- vacuum-separated ZrO2 (100) slab containing 6 cation planes and constructed from the non-centrosymmetric orthorhombic structure (space group Pca2_1), polar axis c, 1×2 cell, bare, doped with 1 N for O and 1 F for O per 51 Å² cell, dopants in the middle layers: r2SCAN+rVV10 (remark: not checked against measurements; the doped film is only metastable; the k-mesh can miss a band edge) ionisation energy (face with the higher vacuum level) 7.55 eV, ionisation energy (face with the lower vacuum level) 7.41 eV, electron affinity (face with the higher vacuum level) 3.71 eV, electron affinity (face with the lower vacuum level) 3.57 eV, computed band gap (counting any surface states) 3.84 eV
- trisilylamine adsorbed on hydroxylated monoclinic HfO2(-111), with 2.3 terminal OH, 2.3 bridging OH and 2.3 H2O per nm², molecular adsorption, coverage 0.76 nm⁻²: r2SCAN+rVV10 net Bader charge on the adsorbate 0.22 e, vacuum level shift on adsorption 0.37 eV
- α-cristobalite SiO2(101) with 4.9 single silanols per nm², band of the antisymmetric deformation of CH3 bonded to Si (6 modes per cell) at the reacting site before the step O-SiMe3* + AlCl3 → O-AlCl2* + SiMe3Cl (earlier: SiMe3(NMe2) binds at O-H and loses NMe2 as HNMe2), 1.6 nm² cell: r2SCAN+rVV10 (remark: such values missed their lab check in r2SCAN+rVV10) harmonic wavenumber (intensity-weighted mean) 1456 cm-1, harmonic wavenumber with D in place of H 1049 cm-1
- an extra Ga atom in densified amorphous SiO2, Fermi level at mid-gap: HSE06 on r2SCAN geometries (remark: not checked against measurements; the glass is a bond-switching model) most stable charge state 1 e
- 3C-SiC in No. 216, silver dopant on a silicon site (Ag_Si), 3C polytype, charge 0, spin 3/2, about Td symmetry, nucleus: Si with 4 C at 1.88 to 1.89 Å, 5.34 Å from the atom with the most spin, mean of 12 alike: PBEsol on HSE06 geometries net spin on the atom (in its Voronoi cell) 0.000 electrons
- Ir thermal ALD on Ir(211) with Ir(acac)3 as precursor, O2 as first co-reactant and H2 as second co-reactant, doses: 10 Pa for 2 s then 100 Pa for 10 s then 100 Pa for 10 s, with 5 s purges, acac: acetylacetonate: a mean-field microkinetic model on rev-vdW-DF2 (worse than guessing on published processes) (remark: this model missed its lab check; every site acts as a step edge in the model; the model has no sink for the precursor's carbon, so any that stays limits growth; self-limited growth) net Ir growth per cycle (200 °C) 0.87 atoms/nm², net Ir growth per cycle (300 °C) 0.84 atoms/nm²
- gas-phase ligand exchange TaH3Cp2 + AlCl3 → TaH3CpCl + AlCpCl2: ωB97M-V//ωB97X-D3(BJ) (remark: not checked against measurements) transition-state enthalpy at 298 K (relative to the separated reactants, singlet path, step 1 of 2) 85.9 kJ/mol
- atomic N adsorbed on Si(111), with one F on each top Si atom, coverage 0.87 per nm²: r2SCAN+rVV10 (remark: an idealized termination) shortest bond from adsorbate N to surface Si 1.74 Å
- β-Si3N4(0001) (NH2: 6.0 nm⁻², NH: 6.0 nm⁻²), band of the Si-N stretch of NH2 bonded to Hf and Si (2 modes per cell) at the reacting site after the step N-HfCl(NH2)2* + NH3 → N-Hf(NH2)3* + HCl (earlier: HfCl4 binds at N-H and loses Cl as HCl, then NH3 replaces the grafted group's Cl with NH2, releasing HCl (twice)), supercell cross-section 1.5 nm²: r2SCAN+rVV10 (remark: such values missed their lab check in r2SCAN+rVV10; the product may have lower forms; less sure, as it couples to atoms that were held) harmonic wavenumber (intensity-weighted mean) 790 cm-1, harmonic wavenumber with D in place of H 742 cm-1